compound & space group & system & method & remark & result \\
\hline
MoSSe & P-6m2, No. 187 & +2.25% shear strain between [11-20] and [1-100] & PBE+D3(BJ) & - & hole mass (harmonic mean over directions) 0.790 m_e; energy relative to the unstrained cell 2.353 meV/atom; shear stress 1.812 GPa \\
ordered W0.75Mo0.25S2 & Pmm2, No. 25 & -1.5% biaxial strain in the (010) plane, other dimensions held & PBE+D3(BJ) & - & hole mass (harmonic mean over directions) 0.710 m_e; energy relative to the unstrained cell 7.920 meV/atom; mean in-plane stress, positive in tension -4.814 GPa \\
CdSn3O4 & P4mm, No. 99 & - & rev-vdW-DF2 & doubtful & hole mass (harmonic mean over directions) 0.944 m_e \\
PbAl2ZrO6 & R32, No. 155 & - & r²SCAN & - & hole mass (harmonic mean over directions) 1.282 m_e \\
LaScO3 & P-3m1, No. 164 & - & AM05 & - & hole mass (harmonic mean over directions) 3.590 m_e \\
GeSi2 & P3m1, No. 156 & -1% uniaxial strain along [0001] & r²SCAN & - & hole mass (harmonic mean over directions) 0.190 m_e; energy relative to the unstrained cell 1.201 meV/atom; uniaxial stress, positive in tension -1.843 GPa \\
ordered Al0.25In0.75P & P-43m, No. 215 & - & r²SCAN & - & hole mass (harmonic mean over directions) 0.248 m_e \\
Sc2In2Al3N7 & Cm & -2.25% biaxial strain in the (001) plane & GGA-PBEsol & doubtful & hole mass (harmonic mean over directions) 0.513 m_e \\
ringwoodite (Mg2SiO4) & - & -1.6% uniaxial strain along [110] & GGA-PBEsol & doubtful & hole mass (harmonic mean over directions) 2.033 m_e \\
Al6Sb5As & Pm, No. 6 & -1.5% uniaxial strain along [100] & GGA-PBEsol & - & hole mass (harmonic mean over directions) 0.183 m_e; energy relative to the unstrained cell 1.560 meV/atom; uniaxial stress, positive in tension -1.175 GPa \\
ordered W0.5Mo0.5O2 & P-6m2, No. 187 & -1% biaxial strain in the (0001) plane & optB88-vdW & - & hole mass (harmonic mean over directions) 0.504 m_e; energy relative to the unstrained cell 4.859 meV/atom; mean in-plane stress, positive in tension -6.993 GPa \\
ordered Sc0.8Al0.2N & R-3m, No. 166 & - & r²SCAN & - & hole mass (harmonic mean over directions) 0.408 m_e \\
K3TaNb2O9 & Cm, No. 8 & - & r²SCAN & doubtful & hole mass (harmonic mean over directions) 1.566 m_e \\
BaSrHf2O6 & P4/mmm & +0.8% biaxial strain in the (110) plane & GGA-PBE & - & hole mass (harmonic mean over directions) 1.173 m_e \\
Sr2YInTe5 & Cmc21, No. 36 & - & r²SCAN & - & hole mass (harmonic mean over directions) 0.469 m_e \\
SiGe5N8 & Pm & +2.25% shear strain between [010] and [001] & vdW-DF-cx & doubtful & hole mass (harmonic mean over directions) 8.551 m_e \\
MgZnSn2O6 & R3, No. 146 & - & mBJ & - & hole mass (harmonic mean over directions) 2.574 m_e \\
Cs2NaBiF6 & P4/mmm, No. 123 & - & GGA-PBEsol & - & hole mass (harmonic mean over directions) 0.549 m_e \\
HgAsNI2 & Amm2, No. 38 & - & r²SCAN & - & hole mass (harmonic mean over directions) 0.769 m_e \\
As2O5 & Fdd2, No. 43 & +2.4% biaxial strain in the (100) plane, other dimensions held & DFT-LDA & doubtful & hole mass (harmonic mean over directions) 2.770 m_e \\
LuIn2AlO6 & R3 & - & GGA-PBEsol & doubtful & hole mass (harmonic mean over directions) 2.749 m_e \\
PtZrTiS6 & - & two-dimensional crystal & DFT-LDA & - & hole mass (harmonic mean over directions) 0.390 m_e \\
Pb2HfZrO6 & R3m, No. 160 & - & RPBE & doubtful & hole mass (harmonic mean over directions) 0.937 m_e \\
Mg2CdO3 & C2/m, No. 12 & +1.5% biaxial strain in the (100) plane, other dimensions held & GGA-PBEsol & - & hole mass (harmonic mean over directions) 1.808 m_e; energy relative to the unstrained cell 4.652 meV/atom; mean in-plane stress, positive in tension 4.809 GPa \\